DFT results

Mn<sub>2</sub>PdAl<sub>3</sub> [P4/mmm] (ferromagnetic) was studied in r2SCAN, where its calculated E<sub>gap</sub> equals 0.00 eV.